When RbNa2ReO4 in I-4 is calculated with rMS-RPBEl (remark: doubtful: it includes the strain energy of another functional's geometry), the formation energy is -1.42 eV atom⁻¹.
We ran TM on NbTe4 (niobium tetratelluride) in P4/mcc and found that its formation energy is -0.41 eV atom⁻¹.
We ran AM05 on Ni6ZnPb in P-6m2 (remark: doubtful: it includes the strain energy of another functional's geometry) and found that its formation energy is 0.06 eV atom⁻¹.
When Nb10Ge7 in P-31m is calculated with DFT-r2SCAN, the formation energy is -0.52 eV atom⁻¹.